Computed values

- reaction C₂H₄* + O* → CH₂CH* + OH* on the Rh(211) surface: r²SCAN+rVV10//rev-vdW-DF2 (remark: not checked against measurements; the slab's lower magnetic state isn't used) energy of reaction with all species adsorbed separately -0.17 eV
- reaction Ru(EtCp)2* → Ru(cyclo[C(CHCH3)CHCHCHCH])(EtCp)* + H* on Ru(0001) precovered with 10.1 H per nm², slab area 1.59 × 10⁻¹⁴ cm² per cell: harmonic transition-state theory on RPBE//rev-vdW-DF2 (remark: the search may have missed a lower arrangement of the layer; any barrier to entering the layer is left out; may be too fast, as any rise to the separated fragments isn't counted) common logarithm of the reaction probability per surface collision from the gas phase at 300 °C, layer blocking not included -18.3
- wurtzite AlN with 12.5% Mg and 12.5% Zr on the cation sublattice, zero external stress, random alloy modelled by one Al₃₆Mg₆Zr₆N₄₈ SQS, no domain walls: DFT (r2SCAN) (remark: not checked against measurements) piezoelectric stress coefficient e33 2.37 C/m², piezoelectric stress coefficient e31 -0.73 C/m², piezoelectric stress coefficient e15 -0.27 C/m², clamped-film piezoelectric coefficient e31,f -1.85 C/m²
- the gas-phase dissociative ionization e⁻ + HCNH → NH⁺ + CH + 2 e⁻, parent molecule: iminomethyl radical: CCSD(T)//ωB97X-D3(BJ) (remark: not checked against measurements; a ground state's spin is unsure; spin-contaminated) E_th (thermochemical, 0 K) 20.38 eV
- β-Si₃N₄(0001) with 6.0 × 10¹⁴ Cl/cm² and 6.0 × 10¹⁴ NH/cm², etch step (*N)2(*NH)SiCl + HCl(g) → (*N)2SiCl2···*NH2 (HCl adding across the Si-N back bond (to *NH)), simulation box with 1.50 nm² in-plane area: r²SCAN+rVV10 bond length d_Si–Cl in the product for the bond formed in the reaction 2.28 Å, bond length d_N–H in the product for the bond formed in the reaction 1.03 Å
- Cu(100) slab with a single Mg-for-Cu substitution at 3.6 Å depth: rev-vdW-DF2 (remark: this method missed its lab check on pure metals) substitution energy of Mg for Cu relative to bulk Mg and bulk Cu -0.14 eV, energy of segregation from the corresponding site 5.4 Å deep to this site (negative if favorable) -0.01 eV
- gaseous Ru(allyl)2: PBE0-D3(BJ) (remark: a ground state's spin is unsure) permanent dipole moment 0.29 D, energy of the highest-lying occupied molecular orbital -5.51 eV, computed HOMO/LUMO gap, ΔE_H-L 4.23 eV, ZPE correction to the electronic energy 368.6 kJ mol⁻¹, absolute entropy at 298 K (standard state) 364 J/(mol K), harmonic frequency of the mode with the highest IR intensity 482 cm⁻¹
- V_O in a-InGaZnO₄ (cooling rate 270 K/ps), 168-atom cell, configuration 4, Fermi energy at the conduction band edge, ½O₂ reference: HISS (remark: a learned potential made the glass; not checked against measurements; corrected for the glass's own relaxation) combined formation (lowest) and long-range migration energy, E_f + E_b, in the +2 charge state 4.43 eV
- Si(111), with one H on each top Si atom, then modified (H replaced by F: 7.8 per nm²), recoil ejection of SiF from the surface, kick along the outward normal to the group SiF as a whole, which has 3 Si-Si bonds to the surface and whose Si lies 1.61 Å below the highest atom, 1.15 nm² cell at 0 K: DFT (r2SCAN) mean length of its Si-Si bonds to the surface (before the kick) 2.34 Å, Si-F bond length within the group (before the kick) 1.61 Å, net Bader charge on the group before the kick -0.06 e
- gas-phase CO⁺ formation via e⁻ + ZnCl₂(CO) → ZnCl₂ + CO⁺ + 2e⁻: r²SCAN-D4//ωB97X-D3(BJ) (remark: not checked against measurements) E_th (thermochemical, 0 K) 14.02 eV
- amorphous InGaZnO_x (In/Ga/Zn molar ratio 1/3/2), Zn atom (neighbours O at 1.98, 1.99 and 2.13 Å; H at 1.63 Å; nearest metal Ga at 2.97 Å; 1.63 Å from the defect) at interstitial H (charge -1; as H on metal; nearest metals Zn at 1.6 Å, Ga at 1.8 Å, Zn at 2.8 Å, Zn at 2.9 Å and Ga at 2.9 Å): LAK ΔSCF on r²SCAN geometries (remark: not checked against measurements; a learned potential made the glass; usually not the lowest form at this charge; without the cell's charged background, about 0.2 eV higher per unit of positive charge) XPS chemical shift ΔE_b of the Zn 2p level relative to its mean in the defect-free film -0.01 eV
- gaseous FeOBr2, name: dibromooxoiron: ωB97M-V//ωB97X-D3(BJ) quintet-to-triplet electronic energy change 0.16 eV
- BMe3 adsorbed on bare C54-TiSi2(001), molecular adsorption, coverage 0.64 nm⁻²: r²SCAN+rVV10 (remark: not checked against measurements; the thin slab distorts; the surface is metastable, as it has a lower form; a bond of the surface opens) ΔE_ads (negative means binding) -1.05 eV
- amorphous InGaZnO_x (In/Ga/Zn molar ratio 1/3/6), Zn atom (with a share of the trapped electrons; neighbours O at 1.99, 2.00 and 2.00 Å; nearest metal In at 2.59 Å; 4.65 Å from the defect) at interstitial H (charge -1; as a hydroxyl; nearest metals Zn at 2.4 Å, Zn at 2.7 Å, In at 2.7 Å, In at 2.7 Å and In at 2.8 Å): DFT (r2SCAN) (remark: such values missed their lab check; a learned potential made the glass; metals trap two of the electrons, and in HSE06 such forms are almost never as stable as charge +1; includes a lasting rearrangement of the glass) ⁶⁷Zn NMR quadrupolar coupling parameter C_Q 19.5 MHz, η (EFG) 0.47
- the aqueous reaction H3PO4 + Ge(OH)(GeH3)3 → H2O + P(O)(OH)2(OGe(GeH3)3), undissociated molecules at 1 mol/L in pure water, no explicit solvent: PBE0-D3(BJ)/SMD//B3LYP-D4 (remark: checked against only a few measurements) ΔG_rxn at 25 °C -16.4 kJ mol⁻¹
- gaseous Co(O)H⁺, quartet, rearranged, cation of: hydridooxocobalt: ωB97X-D3(BJ) zero point energy (ZPE) 0.325 eV
- AlCl₃ on clean GaSb(110), molecular adsorption, coverage 0.63 nm⁻²: rev-vdW-DF2//r²SCAN+rVV10 (remark: the same calculation in r2SCAN+rVV10 missed its lab check) adsorption energy per half Al₂Cl₆ molecule consumed, free Al₂Cl₆ as reference -0.97 eV
- single O atom adsorbed on a free-standing 2H-WSe₂ monolayer at +4% biaxial strain: hybrid DFT (HSE06) (remark: the same atoms are lower as another defect; such sites, shapes and spins missed their lab check) μ_spin, net, at charge +1 1 Bohr magnetons, nearest-neighbour O–Se distance in charge state +1 1.75 Å, height of the O atom above the outermost atomic plane (q = +1) 0.12 Å, Bader charge on O (q = +1) -1.11 e, μ_spin, net, at charge 0 0.0 Bohr magnetons, nearest-neighbour O–Se distance in charge state 0 1.64 Å
- a-SiO₂ (4.1 OH/nm²), reaction [C2H3O2]* + Ru(C6H6)(chd) → [C2H3O2]Ru(C6H6)* + chd (Ru(C6H6)(chd) = (benzene)(1,3-cyclohexadiene)ruthenium) at a full inhibitor layer of acetic acid (bound by AcOH + OH* → C2H3O2* + H2O; 3.4 per nm²), 1.45 nm² of surface per supercell: rev-vdW-DF2//r²SCAN+rVV10 (remark: not checked against measurements; from a constrained structure, not a true saddle; one patch of a glass that a learned potential made; the products lie above the transition state; the slab has a lower form) apparent barrier (transition state vs. separated reactants) 2.34 eV
- reaction CH₃OH* + I* → CH₃O* + HI* on the Mo(321) surface: optB88-vdW//rev-vdW-DF2 (remark: not checked against measurements) energy of reaction with all species adsorbed separately 0.70 eV
- initially bare Al(100), after adsorbing 9.4 O per nm², 1.27 nm² cell: r²SCAN+rVV10 (remark: a rebuilt layer, which a real surface needn't reach; this method missed its lab check on level shifts) work function (WF) 3.82 eV, shift in work function (ΔΦ) caused by the surface modification -0.60 eV
- amorphous Al2O3 with 7.2 OH per nm², C atom (in C2H5Zn; bonded to 3 H and C) of reacted ZnEt2 (split into C2H5Zn (on O) and C2H5 (on Al)), coverage 0.45 per nm²: PBEsol ΔSCF on r²SCAN+rVV10 geometries (remark: its lab check passed, but had no case like this; one small patch, and a learned potential made the glass; the surface is metastable, as it has a lower form; other products may be lower) C 1s BE (vs. E_vac of the adsorbate-free surface, one-point calibration to experiment) 289.53 eV
- a shorted capacitor of tetragonal (P4mm) BaTiO3 (001) between RuO2-ended SrRuO3(001) electrodes, 17 cation planes thick, ending in BaO, cubic perovskite SrRuO3 strained to fit the film, abrupt single-domain model, with Pb in place of all the outermost cations at its top interface, polarized toward the top interface, at the interface that the polarization points toward: r²SCAN+rVV10 (remark: not checked against measurements) Pb(film)–Sr(electrode) contacts per unit interface area 6.4 per nm², shortest Pb(film)–Sr(electrode) distance 3.89 Å, mean contact distance between the film's lead and the electrode's strontium atoms 3.89 Å
- amorphous Ga2O3, O atom (bonded to 3 Ga at 1.86 to 1.94 Å) (the highest in coupling of 3 such), defect-free, quenched sample 2: HSE06 on r²SCAN geometries (remark: such values missed their lab check; a learned potential made the glass) nuclear quadrupole coupling constant C_Q of ¹⁷O 5.95 MHz